Simulation summary

1. the hcp Ru(0001) / about 15 Å of melt-quenched TaN / hcp Ru(0001) junction, the lowest in energy of 3 small samples, listed from the bottom up, close-packed rows parallel: r2SCAN meta-GGA (remark: this method missed its lab check; a learned potential made the glass) rigid W_sep at the weakest rigid cut 4.17 J/m², relaxed work of separation at the weakest rigid cut 2.74 J/m², rigid work of adhesion of the bottom Ru/TaN interface 4.17 J/m², rigid W_sep at the TaN/upper Ru interface 5.45 J/m²
2. CsCl-type RhAl(110) / about 10 Å of melt-quenched TiN / CsCl-type RhAl(110) junction, lowest-energy structure of 3 small-cell samples, stack written from bottom to top, close-packed directions parallel: DFT (PBEsol) (remark: the same calculation in r2SCAN missed its lab check; a learned potential made the glass) rigid W_sep at the weakest rigid cut 2.84 J/m², relaxed work of separation at the weakest rigid cut 2.39 J/m², rigid work of separation (between the lower RhAl and the TiN) 2.84 J/m², rigid work of separation (between the TiN and the upper RhAl) 3.36 J/m²
3. the bcc Mo(110) / about 10 Å of melt-quenched TiN / bcc Mo(110) junction, the lowest in energy of 3 small samples, listed from the bottom up, close-packed rows parallel: DFT (PBEsol) (remark: the same calculation in r2SCAN missed its lab check; a learned potential made the glass; the film has reacted with the leads) rigid W_sep at the weakest rigid cut 5.06 J/m², relaxed work of separation at the weakest rigid cut 3.42 J/m², rigid work of adhesion of the bottom Mo/TiN interface 7.05 J/m², rigid W_sep at the TiN/upper Mo interface 5.33 J/m²
4. the C11b MoSi2(110) / about 10 Å of melt-quenched TiN / C11b MoSi2(110) junction, the lowest in energy of 3 small samples, listed from the bottom up, close-packed rows parallel: RPBE (remark: the same calculation in r2SCAN missed its lab check; a learned potential made the glass) rigid W_sep at the weakest rigid cut 2.22 J/m², relaxed work of separation at the weakest rigid cut 1.02 J/m², rigid work of separation (between the lower MoSi2 and the TiN) 2.93 J/m², rigid work of separation (between the TiN and the upper MoSi2) 2.22 J/m²